Calculated properties

1. cubic ordered Al0.75In0.25P (P-43m, no. 215): PET-OMat-S (machine-learned potential) energy of mixing from AlP and InP in the F-43m structure 9.595 meV/atom